DFT results

SrZn2Si2 (No. 44) by MACE-MPA-0 (machine-learned potential) -> bulk modulus 57 GPa
ordered GeSe0.75Te0.25, aluminum on the germanium site (next to 2 Se and 1 Te) in a sheet, on 1 of 16 sublattice sites by DFT (PBEsol) (remark: doubtful: the k-mesh, or the interpolation on it, may be too coarse) -> unit cell dimension a 7.992 Å, cell length b 8.169 Å, thickness excluding van der Waals radii 3.089 Å
cubic disilver oxide, fluorine on the oxygen site, doped with 25% fluorine by DFT (r2SCAN) -> theoretical largest energy gap near the Fermi level 0.547 eV, theoretical E_LUMO − E_HOMO 0.000 eV; vs experimental value: undoped Ag2O (Pn-3m): band gap 1.2 eV (approximate value)
In2Al5AsSb4P2 (No. 8) by PET-MAD-S 1.6 (machine-learned potential) -> formation energy -0.3 eV atom⁻¹